Computed values

formula	system	method	remark	result
β-Si3N4(0001) surface with 6.0 NH2/nm² and 6.0 NH/nm²	reaction N-H* + ZrCp(NMe2)3 → N-Zr(NMe2)3* + CpH (first ligand exchange), calculated in a cell of 1.50 square nanometers	RPBE//r2SCAN+rVV10	r2SCAN+rVV10 missed its lab check on barriers; a higher saddle may lie on the way	ΔE‡ relative to the adsorbed reactants 2.83 eV; energy of the activated complex with the isolated reactants taken as zero 3.28 eV; reverse barrier height measured from the adsorbed product state 1.30 eV; overall energy barrier including desorption (largest rise from any state to a subsequent one) 3.28 eV
amorphous SiO2 with 4.1×10¹⁴ OH/cm²	reaction O-H* + O-Fe(C5H5)* → (O)2Fe* + CpH (later ligand exchange; following O-H* + FeCp2 → O-Fe(C5H5)* + CpH; the grafted Fe is bonded to one O and one OH of the surface), cell cross-section 1.45 nm² parallel to the surface	ωB97M-V//r2SCAN+rVV10	r2SCAN+rVV10 missed its lab check on barriers; a spin crossing wasn't calculated; a structure isn't fully relaxed; its electronic state is in doubt; may be largely strain; one patch of a glass that a learned potential made; the path was followed in a higher electronic state	activation energy 1.99 eV; overall energy barrier including desorption (largest rise from any state to a later one) 1.99 eV
bare (110)-oriented GaAs substrate	etch step PF3(g) → F (on 1 Ga) + PF2 (on 1 As) (PF3 breaking its P-F bond), computational cell spanning 1.35 nm² in the surface plane	rev-vdW-DF2//r2SCAN+rVV10	not checked against measurements	reaction barrier measured from the adsorbed initial state 0.56 eV; transition-state energy minus the sum of the isolated reactant energies 0.22 eV; reverse activation energy 0.33 eV; effective barrier (largest energy rise from an earlier to a later state along the pathway) 0.56 eV
bare Al(111)	reaction WF5* → WF4* + F* (further dissociation; following WF6 → WF5* + F*; the grafted W is bonded to four Al of the surface), 1.10 nm² cell	r2SCAN+rVV10	not checked against measurements; the starting surface has a lower form	activation energy relative to the initial point of the path 0.08 eV; reverse activation energy 0.08 eV